Cu2(SeO3)2·H2O (P2_1/c, no. 14)
functional: r2SCAN+U
remark: Some of its fitted couplings may be false, so none of these values can be relied on
T_MFA: 16 K
ΘCW: -3.4 K

Na3Cr2P3S12 (P2_1/c, no. 14)
functional: DFT-r2SCAN
T_MFA: 56 K
ΘCW: 24 K
bandwidth of the spin-wave dispersion: 16 meV
maximum magnon propagation speed: 3.4 km/s